Simulation summary

Compound & Space group & Case & Functional & Electronic density of states near the Fermi level (within about 0.2 eV) [states/eV per atom] & Spin polarization ratio near the Fermi energy [%] & Largest local magnetic moment (spin contribution) [μ_B] & Strain-induced change in total energy [meV per atom] & Average in-plane stress (σxx + σyy)/2 (tensile > 0) [GPa] \\
\hline
TaTiO4 & #65 & +0.5% biaxial strain parallel to (100) & GGA-PBEsol & 0.534 & 42.72 & 0.428 & 0.713 & 2.572 \\